First-principles data

According to HLE17, HfTiN2 (I41/amd, no. 141) has a density of states within about 0.2 eV of the Fermi level of 0.449 states/eV per atom.
According to HSE06 hybrid DFT, Pd5Ag4Zn (P4/mmm, no. 123) has a density of states within about 0.2 eV of the Fermi level of 0.260 states/eV per atom.
At the HSEsol level, TiV5Mn4 (P4/mmm, no. 123) shows a density of states within about 0.2 eV of the Fermi level of 0.360 states/eV per atom.
At the DFT (PBEsol) level, the (10-10) surface of LaScNi2Ga2 (P-3m1) (14.7 Å film) (remark: doubtful: the cells may differ in a second way, such as a distortion that only some of them made, so their differences needn't come from the stated change) shows a density of states within about 0.2 eV of the Fermi level of 0.731 states/eV per atom.
At the DFT (PBEsol) level, Y3Co2 (P-3m1, no. 164) shows a density of states within about 0.2 eV of the Fermi level of 0.656 states/eV per atom.
At the DFT (PBEsol) level, Au3Ag3Al2(10-10) (P-62m, no. 189) (18.8 Å thick film) shows a density of states within about 0.2 eV of the Fermi level of 0.282 states/eV per atom.
According to HSE06 hybrid DFT, a (100) surface slab of Pd4AgSn (slab thickness of about 8 Å, indexed in the ordered cell, Pd atoms nearest the surface replaced with Au) (remark: doubtful) has a density of states within about 0.2 eV of the Fermi level of 0.270 states/eV per atom.
According to BLYP, PdAuSnBi(11-20) (P3m1, no. 156) (6.4 Å thick film) (remark: doubtful) has a density of states within about 0.2 eV of the Fermi level of 0.745 states/eV per atom.
At the DFT (PBEsol) level, Hf6AgSb2(10-10) (P-62m, no. 189) (20.0 Å thick film) shows a density of states within about 0.2 eV of the Fermi level of 0.828 states/eV per atom.
At the vdW-DF-C09 level, AgCu2 (I4/mmm) shows a density of states within about 0.2 eV of the Fermi level of 0.274 states/eV per atom and a mean Fermi velocity of 10.79 10⁵ m/s.
According to vdW-DF3-opt2, an ultrathin sheet of Hf2SeTe3 (Pm, no. 6) (1 ML) has a density of states within about 0.2 eV of the Fermi level of 0.197 states/eV per atom.
At the HISS level, Pd4Te(110) (P-421c, no. 114) (7.6 Å thick film) shows a density of states within about 0.2 eV of the Fermi level of 0.430 states/eV per atom.